First-principles data

When subsurface interstitial F under the Si-terminated ZrSi2(021) surface (axes c < a < b, 1.6 F atoms/nm², most stable site up to 2.58 Å deep) is calculated with rev-vdW-DF2, the height of F above the clean surface's top atoms is -2.39 Å, the distance from F to the nearest Si is 1.83 Å, the distance from F to the nearest Zr is 2.24 Å and the Bader charge of F is -0.93 e.
We ran rev-vdW-DF2 on interstitial fluorine under the surface of ferromagnetic cobalt(0001) (least strongly bound atom of the F adlayer (10.5 nm⁻², 5 per cell), lowest-energy site at a depth of 2.15 to 4.3 Å, other adatoms remaining on the surface) (remark: metastable, as a structure with a displaced host atom lies lower) and found that its height of F above the clean surface's top atoms is -3.00 Å, its distance from F to the nearest Co is 1.89 Å, its distance from F to the nearest other F of the layer is 5.08 Å, its Bader charge of F is -0.72 e and its change in the slab's magnetic moment is 3.0 μB.
We ran rev-vdW-DF2 on atomic F on the Si-terminated hexagonal MoSi2(10-11) surface (the most weakly bound atom of an adsorbed layer of 9.8 F atoms/nm² (7 per cell), with the others left on the surface, most stable site) (remark: metastable, as a structure with a displaced host atom lies lower) and found that its height of F above the clean surface's top atoms is 1.26 Å, its distance from F to the nearest Si is 1.65 Å, its distance from F to the nearest other F of the layer is 2.89 Å and its Bader charge of F is -0.83 e.
We ran rev-vdW-DF2 on the transition state of fluorine in-diffusion at the (111) surface of molybdenum (θ_F = 1.9 atoms/nm², between the lowest energy minima in the depth ranges 0–2.15 Å and 2.15–4.3 Å) and found that its height of F above the clean surface's top atoms is -3.20 Å, its distance from F to the nearest Mo is 1.99 Å and its Bader charge of F is -0.82 e.